r2SCAN meta-GGA run on Co₂Mn₅N (Cmmm) finished: modulus of elasticity in shear = 91 GPa, E = 220 GPa
DFT (PBEsol) run on Nb2MoO3 (P4/mmm) finished: modulus of elasticity in shear = 137 GPa, E = 354 GPa
r2SCAN meta-GGA run on Ga₆Zn₂₁Li₁₀TeO₃₈ (P3) finished: modulus of elasticity in shear = 42 GPa, E = 112 GPa
r2SCAN meta-GGA run on W₂VC₃ (P6₃/mmc) finished: modulus of elasticity in shear = 235 GPa, E = 580 GPa
r2SCAN meta-GGA run on Al₅Ba₂As₅ (P3m1) finished: modulus of elasticity in shear = 39 GPa, E = 96 GPa
r2SCAN meta-GGA run on Ni₆TiSi (Fm3̄m) finished: modulus of elasticity in shear = 108 GPa, E = 280 GPa
r2SCAN meta-GGA run on W₃NiCs₂O₁₂ (R32) finished: modulus of elasticity in shear = 67 GPa, E = 169 GPa
r2SCAN meta-GGA run on IrNb (P4/mmm) finished: modulus of elasticity in shear = 110 GPa, E = 291 GPa; vs lab value: Young's modulus 268 GPa (L1_0)